DFT results

r2SCAN meta-GGA run on α-quartz SiO2 (P3221), F on O's site next to interstitial H, charge 0, C1 symmetry, local vibrational mode: the 2nd highest of 4, a bend or wag of H across its bond to Si, in a phonon gap finished: KE(defect H)/KE(mode) = 0.81, squared amplitude of the normalized mass-weighted eigenvector on a Si atom 1.44 Å from the defect H = 0.08, vibration angle of the defect's H atom with respect to the c-axis = 35 deg
r2SCAN ΔSCF on r2SCAN+rVV10 geometries run on clean NiAl(110) surface, O atom (bonded to C and Si) of intact adsorbed Si(OEt)4, θ = 1.08 nm⁻² (remark: not checked against measurements; partly dissociated, with a bond stretched by over 18%) finished: initial-state part of the O 1s shift (relative to O bonded to C and Si in gaseous Si(OEt)4, after adding the adsorbate-free surface's work function) = 1.24 eV
r2SCAN+rVV10 run on Hf-doped wurtzite Al0.67Sc0.33N with Hf on 12.5% of cation sites and charge-compensating vacancies on 4.17% of cation sites, unstressed, disorder represented by a single Al24Sc16Hf6N48 quasirandom cell finished: Bader charge of Al (average) = 2.49 e, Bader charge of Sc (average) = 1.89 e, Bader charge of Hf (average) = 2.34 e, Bader charge of N (average) = -2.17 e
a mean-field microkinetic model on rev-vdW-DF2 (worse than guessing on published processes) run on thermally activated ALD of RhAl by successive exposure of the mixed aluminum/rhodium-terminated RhAl(110) surface to RhCl3, Al(N(CH3)2)3 and H2, doses: 10 Pa for 2 s then 100 Pa for 10 s then 100 Pa for 10 s, with 5 s purges (remark: this model missed its lab check; growth from the precursor alone may be false; saturation is unsure, as dense layers rebuild the surface; by-products leave only because the model's crowding weakens their binding; unlimited, CVD-like growth from an endless supply of gas; growth may be false, as a reactant would probably just condense) finished: net number of Al atoms deposited per unit area per cycle at 300 °C = 200 atoms/nm², net number of Rh atoms deposited per unit area per cycle at 300 °C = 160 atoms/nm², net number of Al atoms deposited per unit area per cycle at 400 °C = 5300 atoms/nm², net number of Rh atoms deposited per unit area per cycle at 400 °C = 5000 atoms/nm²
r2SCAN+rVV10//rev-vdW-DF2 run on the reaction hfac* + NH3* → Hhfac* + NH2* on Rh(211), Hhfac: hexafluoroacetylacetone (enol), hfac: hexafluoroacetylacetonate (remark: not checked against measurements; the slab's lower magnetic state isn't used) finished: energy change of the surface reaction, each species adsorbed on its own = -0.17 eV
a collision-limit estimate on PBE0-D3(BJ) run on gas-phase reaction RhCp(C4H6) → RhCp + butadiene, C4H6: butadiene (remark: not checked against measurements) finished: upper-bound log10 k(p→∞) at 200 °C, with k in s⁻¹ = -15.5, upper-bound log10 k(p→∞) at 300 °C, with k in s⁻¹ = -9.2, upper-bound log10 k(p→∞) at 400 °C, with k in s⁻¹ = -4.9
r2SCAN+rVV10 run on iPrOH adsorbed on bare θ-TaN(0001), ending in Ta, molecular adsorption, coverage 1.12 nm⁻² (remark: this method missed its lab check; the surface is metastable, as it has a lower form; at best metastable, as a reacted form is lower in r2SCAN+rVV10) finished: adsorbate binding energy Eb (more negative = stronger binding) = -1.30 eV
r2SCAN meta-GGA run on a-In–Ga–Zn–O with cation ratio In:Ga:Zn = 3:1:2, Zn atom (bonded to 4 O; 3.41 Å from the defect) at an O vacancy holding one H (charge -1; as H on metal; the missing O was bonded to 2 In and 1 Ga; nearest metals Ga at 1.8 Å, In at 2.2 Å, In at 2.4 Å, Ga at 3.4 Å and Zn at 3.5 Å) (remark: such values missed their lab check; a learned potential made the glass; it may ionize in a larger cell; metals trap two of the electrons, and in HSE06 such forms are almost never as stable as charge +1) finished: QCC C_Q for Zn-67 = 14.4 MHz, quadrupolar asymmetry parameter ηQ = 0.79